DFT results

When the H-Sc pair (H$_{\mathrm{i}}$–Sc$_{\mathrm{Zr}}$) in m-zirconium oxide (charge +1, spin 1/2, about C1 symmetry, nucleus: O with 3 Zr at 2.06 to 2.15 Å, 2.74 Å from the atom with the most spin) is calculated with DD-PBE0 on HSE06 geometries (remark: a lower, rearranged state exists), the isotropic hyperfine interaction with the oxygen-17 nucleus is -4.98 MHz, the ¹⁷O dipolar hyperfine coupling T (A∥ = a$_{iso}$ + 2T) is -7.43 MHz, the oxygen-17 quadrupole coupling constant (QCC) is 0.75 MHz and the net spin within the atom's Voronoi cell is 0.042 electrons. When Ir on the Ti site in tetragonal strontium titanium oxide (charge +1, spin 1, about C1 symmetry, nucleus: O with 1 Ti at 1.94 Å, 1 Ir at 1.98 Å and 2 Sr at 2.68 to 2.69 Å, 1.98 Å from the atom with the most spin) is calculated with DFT-HSE06 (remark: some of the distortion may be the host's own), the isotropic hyperfine interaction with the oxygen-17 nucleus is -0.90 MHz, the ¹⁷O dipolar hyperfine coupling T (A∥ = a$_{iso}$ + 2T) is -4.01 MHz, the oxygen-17 quadrupole coupling constant (QCC) is -5.61 MHz, the electric field gradient asymmetry parameter is 0.23, the net spin within the atom's Voronoi cell is 0.045 electrons and the atomic p spin population ρ$_p$ (PAW sphere) is 0.030 electrons. When the Cu-Ca pair (Cu$_{\mathrm{i}}$–Ca$_{\mathrm{Al}}$) in alpha-aluminium oxide (R$\bar{3}$c) (charge +1, spin 1/2, about C1 symmetry, nucleus: O with 1 Cu at 1.91 Å and 4 Al at 1.91 to 2.10 Å, 1.91 Å from the atom with the most spin) is calculated with DD-PBE0 on HSE06 geometries, the isotropic hyperfine interaction with the oxygen-17 nucleus is -38.0 MHz, the ¹⁷O dipolar hyperfine coupling T (A∥ = a$_{iso}$ + 2T) is -13.8 MHz, the oxygen-17 quadrupole coupling constant (QCC) is 2.43 MHz and the net spin within the atom's Voronoi cell is 0.070 electrons. When the Ti-F pair (Ti$_{\mathrm{Hf}}$–F$_{\mathrm{O}}$) in monoclinic hafnium dioxide (charge 0, spin 1/2, on the O site with 3 Hf at a mean 2.08 Å, about C1 symmetry, nucleus: O with 1 Ti at 2.00 Å and 2 Hf at 2.04 to 2.11 Å, 2.0 Å from the atom with the most spin) is calculated with PBEsol on HSE06 geometries, the isotropic hyperfine interaction with the oxygen-17 nucleus is 5.07 MHz, the ¹⁷O dipolar hyperfine coupling T (A∥ = a$_{iso}$ + 2T) is -0.81 MHz, the oxygen-17 quadrupole coupling constant (QCC) is -0.89 MHz and the net spin within the atom's Voronoi cell is 0.007 electrons. When the vacancy-Ga pair (V$_{\mathrm{O}}$–Ga$_{\mathrm{Ti}}$) in rutile (titania) (charge 0, spin 1/2, about C1 symmetry, nucleus: O with 3 Ti at 1.86 to 2.01 Å, 2.01 Å from the atom with the most spin) is calculated with DD-PBE0 on HSE06 geometries (remark: the defect's images may have set the spin's place), the isotropic hyperfine interaction with the oxygen-17 nucleus is 5.52 MHz, the ¹⁷O dipolar hyperfine coupling T (A∥ = a$_{iso}$ + 2T) is -2.56 MHz and the net spin within the atom's Voronoi cell is 0.013 electrons. When the Ti-F pair (Ti$_{\mathrm{Hf}}$–F$_{\mathrm{O}}$) in hafnium zirconate (Pc) (polar orthorhombic phase, Hf and Zr in alternate (001) planes, charge -1, spin 1, on the O site with 2 Hf and 1 Zr at a mean 2.11 Å, about C1 symmetry, nucleus: O with 2 Zr at 2.09 to 2.21 Å, 1 Hf at 2.13 Å and 1 Ti at 2.22 Å, 2.22 Å from the atom with the most spin) is calculated with DFT-HSE06, the isotropic hyperfine interaction with the oxygen-17 nucleus is 1.14 MHz, the ¹⁷O dipolar hyperfine coupling T (A∥ = a$_{iso}$ + 2T) is -0.91 MHz, the oxygen-17 quadrupole coupling constant (QCC) is -1.23 MHz, the electric field gradient asymmetry parameter is 0.67, the net spin within the atom's Voronoi cell is 0.037 electrons and the atomic p spin population ρ$_p$ (PAW sphere) is 0.005 electrons. When Cd on the Ga site in β-gallia (C2/m) (charge +1, spin 1, on the Ga site with 6 O at a mean 2.00 Å, about Cs symmetry, nucleus: O with 3 Ga at 1.89 to 2.13 Å and 1 Cd at 2.13 Å, 2.99 Å from the atom with the most spin) is calculated with r2SCAN on HSE06 geometries (remark: in a test radical the isotropic part was over 25% off the all-electron value), the isotropic hyperfine interaction with the oxygen-17 nucleus is -20.4 MHz and the ¹⁷O dipolar hyperfine coupling T (A∥ = a$_{iso}$ + 2T) is -20.4 MHz. We ran r2SCAN on HSE06 geometries on the Zr-F pair (Zr$_{\mathrm{Si}}$–F$_{\mathrm{O}}$) in α-quartz silicon dioxide (P3$_2$21) (charge 0, spin 1/2, about C1 symmetry, nucleus: O with 2 Si at 1.62 Å, 3.32 Å from the atom with the most spin) (remark: this charge is never the stable one; in a test radical the isotropic part was over 25% off the all-electron value) and found that its isotropic hyperfine interaction with the oxygen-17 nucleus is -11.7 MHz and its ¹⁷O dipolar hyperfine coupling T (A∥ = a$_{iso}$ + 2T) is -1.21 MHz.